Computed values

Calculations on SrGaSiH [P3m1, trigonal] with GW (G₀W₀@PBE) yield a calculated electronic band gap of 0.8 eV.